DFT results

GeSi4 (I-4m2), at 1.5 GPa / PBEsol (remark: without LO-TO splitting) / highest zone-center phonon frequency: 502 cm-1
AlBGaP3 (P3m1), at 16 GPa / PBEsol (remark: without LO-TO splitting) / highest zone-center phonon frequency: 773 cm-1
At2Cl (C2) / LDA (remark: without LO-TO splitting) / highest zone-center phonon frequency: 243 cm-1
ScTaP2 (I41/amd) / PBEsol (remark: without LO-TO splitting) / highest zone-center phonon frequency: 397 cm-1
Mo2NiRu3 (P-6m2), +6.75% shear strain between [11-20] and [1-100] / SevenNet-l3i5 (machine-learned potential) (remark: without LO-TO splitting) / highest zone-center phonon frequency: 240 cm-1
Co2PtTi (P4/mmm), -0.75% biaxial strain in the (001) plane / SevenNet-l3i5 (machine-learned potential) (remark: without LO-TO splitting) / highest zone-center phonon frequency: 235 cm-1
GeSi3TaW (Cm) / PBEsol (remark: without LO-TO splitting) / highest zone-center phonon frequency: 390 cm-1
NbFeNiSi2 (I-4m2), on the lattice of ZrFeNiSi2 / HSE06 (remark: without LO-TO splitting) / highest zone-center phonon frequency: 529 cm-1
AgCo4Ta (F-43m) / PET-OMat-S (machine-learned potential) (remark: without LO-TO splitting) / highest zone-center phonon frequency: 346 cm-1
MgNi (P4/mmm) / LDA (remark: without LO-TO splitting) / highest zone-center phonon frequency: 302 cm-1
ordered Ta0.5Nb0.5Mo3 (P4/mmm) / r2SCAN (remark: without LO-TO splitting) / highest zone-center phonon frequency: 260 cm-1
Y2LuAlO6 (R-3), +2% biaxial strain in the (10-10) plane / PBEsol (remark: without LO-TO splitting) / highest zone-center phonon frequency: 653 cm-1